TlSeO₄ (R3̄, rhombohedral) / r2SCAN / average electron effective mass: 0.77 m_e
Zr₂Ni₂Sn (P4₂/mnm, tetragonal) / r2SCAN / elastic stiffness constant C11: 232 GPa / elastic stiffness constant C12: 106 GPa / elastic stiffness constant C13: 101 GPa / elastic stiffness constant C33: 222 GPa / elastic stiffness constant C44: 74.6 GPa / elastic stiffness constant C66: 70.2 GPa
Sr4RhSb (C2/c) / r2SCAN / worst-axis resistivity scaling figure of merit ρ_0 × λ: 95.2 ×10⁻¹⁶ Ω m² / charge-current spin polarization P_j: 17 %
Y₂CoPt₄Ge₃ (P4̄m2, tetragonal) / r2SCAN / atomic volume: 18.1 Å^3/atom
Tl₂PdI₂Cl₂ (Pmm2, orthorhombic) / r²SCAN+rVV10 / Cl NQCC (absolute value): 25.7 MHz / highest zero-field quadrupole resonance frequency of the Cl nuclei: 12.9 MHz
Tl₂CaBr₈ (C2/m, monoclinic) / r²SCAN+rVV10 / avg. Bader charge (Tl): 1.08 e / avg. Bader charge (Ca): 1.57 e / avg. Bader charge (Br): -0.47 e
Ba₂AgZn (P4/mmm, tetragonal) / r2SCAN / average atomic basin volume of barium from Bader analysis: 30.8 Å^3 / average atomic basin volume of silver from Bader analysis: 38.0 Å^3 / average atomic basin volume of zinc from Bader analysis: 36.2 Å^3
Ba₃Lu₂OsO₉ (P3̄m1, trigonal) / r2SCAN / energy width of the spin-wave spectrum: 68 meV
YSbO₂S (P2₁/m, monoclinic) / r2SCAN / energy above hull (E_hull): 85 meV atom⁻¹ / cohesive energy per atom: 5.29 eV atom⁻¹ / crystallographic density D_x: 5.11 g cm⁻³ / formation energy per atom including spin-orbit coupling: -2.221 eV atom⁻¹
Sc4MgCu5 (P4/mmm) / r2SCAN / elastic stiffness constant C11: 128 GPa / elastic stiffness constant C12: 69.7 GPa / elastic stiffness constant C13: 68.8 GPa / elastic stiffness constant C33: 133 GPa / elastic stiffness constant C44: 52.4 GPa / elastic stiffness constant C66: 59.2 GPa
FrK2VO4 (I-42m) / r²SCAN+U / d_NN(V–O): 1.72 angstrom / d_NN(K–O): 2.63 angstrom / d_NN(Fr–O): 3.28 angstrom
Zn4GaAl4 (I4/mmm) / r2SCAN / interband imaginary permittivity ε″ at 3 eV: 8.6 / interband imaginary permittivity ε″ at 5 eV: 1.3